Q: What does HSE06@PBE give for LuYAl2O6 (P4/mmm, #123) (under an applied pressure of 1.5 GPa)?
A: The calculated smallest valence-to-conduction band gap at the same k-point is 5.518 eV.

Task: estimate the HSE06@PBE result for spinel ZnGa2O4 (Fd-3m).
Answer: calculated smallest valence-to-conduction band gap at the same k-point 4.469 eV

Q: What does DFT-PBEsol give for Mg2HgSeTe2 (I-4m2, #119)?
A: The ΔEf is -0.70 eV/atom.

Task: estimate the MEAM (force field) result for MnCoNi6 (C2/m, #12) (+1% biaxial strain in (001), no Poisson relaxation).
Answer: elastic strain energy 2.900 meV per atom and average in-plane stress (σxx + σyy)/2 (tensile > 0) 4.062 GPa